the magnesium tin selenide Mg3SnSe4 (space group I-42m) was studied in r2SCAN+rVV10, where its electrons per atom (filled shells, Sn 5s) equals 2.0, its band centre from the valence band top (filled shells, Sn 5s) equals -5.95 eV, its electrons per atom (filled shells, Sn 5p) equals 1.7, its electrons per atom (filled shells, Se 4p) equals 5.2 and its band centre from the valence band top (filled shells, Se 4p) equals -3.17 eV. SrAg2TeSe (space group P3m1) was studied in r2SCAN+rVV10, where its gap slope with pressure equals 26.8 meV/GPa, its calculated gap slope with log volume equals -1.36 eV, its calculated least direct gap slope with log volume equals -1.36 eV and its hydrostatic bulk modulus equals 50.5 GPa.